- InGaZnO4, O PKA, layered, Ga/Zn-ordered, axes b < a < c, PKA bonded to 1 Ga and 3 In, 182-atom supercell, 0 K, recoil ~3° off [010], 43° from the closest bond direction, impact parameter 0.2 Å to the O atom 3.3 Å ahead: r2SCAN molecular dynamics (remark: this method missed its lab check in oxides; may be off, as a trajectory didn't conserve energy well; may depend on the k-points and the cell's size; from the kinematics of one head-on collision with a free atom) threshold H ion energy for any lasting displacement damage 67.3 eV, threshold He ion energy for any lasting displacement damage 23.4 eV, threshold B ion energy for any lasting displacement damage 15.6 eV, threshold F ion energy for any lasting displacement damage 15.1 eV, threshold Ar ion energy for any lasting displacement damage 18.4 eV, threshold As ion energy for any lasting displacement damage 25.9 eV
- gaseous VO2Br, name: bromodioxovanadium: G0W0@ωB97X-D3(BJ)//ωB97X-D3(BJ) (remark: not checked against measurements) binding energy of the occupied level numbered 1 from the HOMO, degenerate sets counted once 11.2 eV, binding energy of the occupied level numbered 2 from the HOMO, degenerate sets counted once 11.4 eV, binding energy of the occupied level numbered 3 from the HOMO, degenerate sets counted once 12.0 eV, binding energy of the occupied level numbered 4 from the HOMO, degenerate sets counted once 12.3 eV, binding energy of the occupied level numbered 5 from the HOMO, degenerate sets counted once 13.4 eV, binding energy of the occupied level numbered 6 from the HOMO, degenerate sets counted once 13.7 eV
- SnS-type monolayer of PbGeTe2 (Ge and Te above, Pb and Te below), polar input structure, geometry optimized: r²SCAN (remark: not checked against measurements) in-plane lattice constant along armchair 4.750 angstrom, zigzag-direction cell parameter 4.386 angstrom, height difference h between the uppermost and lowermost atomic planes 2.98 angstrom, armchair-axis polar displacement δ of the metal atoms 0.370 angstrom, in-plane 2D electric polarization 295 pC/m, out-of-plane electrostatic potential difference Δφ, vacuum above minus below -0.725 V
- aqueous cleavage of the Si-O bond of Si(OH)3-OB(OH)3⁻ (a cluster model of borosilicate glass) by H3PO4 with H3O⁺, explicit solvation by 3 extra waters, 1 molar etchant in preassociated form, associative channel: ωB97M-V/SMD//B3LYP-D4 (remark: this method missed its lab check) electronic energy of the post-reactive complex measured from the reactants at infinite separation -103.9 kJ/mol
- Ru interstitial in a-WO3, charge state +4, EF at midgap, averaged over the lowest-energy site of each cell: r²SCAN (remark: not checked against measurements; a learned potential made the glass; the glass settled further in some cells) solution energy relative to bulk Ru -1.52 eV, solution energy relative to a free Ru atom -7.79 eV
- amorphous In-Ga oxide (In:Ga = 2:1), O atom (bonded to 4 In; 2.93 Å from the defect) at interstitial H (charge +1; as a hydroxyl; nearest metals In at 2.5 Å, In at 2.6 Å, Ga at 2.6 Å, In at 3.0 Å and In at 3.3 Å): r²SCAN (remark: not checked against measurements; a learned potential made the glass; without the cell's charged background, about 0.2 eV higher per unit of positive charge; with the core hole its sign may differ) initial-state contribution to the O 1s binding energy shift from the average over O atoms in the defect-free film 0.01 eV, initial-state chemical shift of the O 1s XPS binding energy from the same atom's defect-free value 0.05 eV
- the product complex of the gas-phase ligand exchange Ir(Me-amd)(CO)2 + Al(CH3)3 → Ir(CH3)(CO)2 + Al(Me-amd)(CH3)2, singlet; Me-amd: N,N'-dimethylacetamidinate: ωB97X-D3(BJ) ΔS with respect to the free reactants at 298 K and 1 bar -203.9 J/(mol K), iridium–aluminum interatomic distance for the additional bond joining the reactants 2.48 angstrom, Mayer bond index of the additional Ir–Al bond joining the two reactants 0.62, Hirshfeld charge of the first reactant fragment 0.22 e
- complex of W(CH3)5Cl with Al(CH3)Cl2 formed when W(CH3)6 and AlCl3 exchange ligands in the gas phase, 2S+1 = 1: ωB97X-D3(BJ) W-C internuclear distance for the bond broken in going from reactants to products 4.91 angstrom, Mayer bond order of the W–C bond broken in the reaction 0.00, Al-Cl internuclear distance for the bond broken in going from reactants to products 2.23 angstrom, Mayer bond order of the Al–Cl bond broken in the reaction 0.75, distance between the W and Cl atoms that become bonded in the reaction 2.68 angstrom, W-Cl Mayer bond order (bond formed by the reaction) 0.47